Calculated properties

B2CS in I-42d / SevenNet-0 (machine-learned potential) / formation energy: -0.08 eV/atom
Ca2AlNS2 in Cmc21 / HSE06 hybrid DFT / formation energy: -1.74 eV/atom
W4N3 in Cmmm / r2SCAN meta-GGA / formation energy: -0.14 eV/atom
Pb2OSe in P4/nmm / BEEF-vdW / formation energy: -0.73 eV/atom
Cs2LiMnH6 in P-3m1 / HSE06 hybrid DFT (remark: doubtful: it includes the strain energy of another functional's geometry) / formation energy: -0.22 eV/atom
AlB4N3P2 in Fmm2 / MACE-MPA-0 (machine-learned potential) (remark: doubtful: it includes the strain energy of another functional's geometry) / formation energy: -0.33 eV/atom
SrRu2Ga2 in I4/mmm / GGA-PBEsol / formation energy: -0.17 eV/atom
Pt5AuP in P4/mmm / AM05 / formation energy: -0.19 eV/atom
YbGa2P2 in P-3m1 / DFT-LDA (remark: doubtful: it includes the strain energy of another functional's geometry) / formation energy: -0.61 eV/atom
Ag7Ni2 in I4/mmm, started as I4/mmm / r2SCAN meta-GGA / formation energy: 0.15 eV/atom
TiCoCuAl in F-43m / RPA@PBEsol (remark: doubtful: it includes the strain energy of another functional's geometry) / formation energy: -0.38 eV/atom
Rb3TaSe3Te in Cmc21 / PET-OMat-S (machine-learned potential) / formation energy: -1.05 eV/atom
Lu4NO3 in Pm-3m / vdW-DF-C09 / formation energy: -2.88 eV/atom
C52H46Se4 in P-1 / DFT-LDA (remark: doubtful: it includes the strain energy of another functional's geometry) / formation energy: 0.04 eV/atom
FrLi3S2 in P-3m1 / vdW-DF2 / formation energy: -1.27 eV/atom
TaCu5 in P-62m / SevenNet-l3i5 (machine-learned potential) (remark: doubtful: it relaxed to a cell whose proportions differ from the given one's by over 8%) / formation energy: 0.09 eV/atom